Simulation summary

rhombohedral Rh3S8 (#148), substitutional Se impurity at the S site (4-fold site), 1 of 24 replaced | PET-MAD-S 1.6 (machine-learned potential) | ΔE_sub 0.19 eV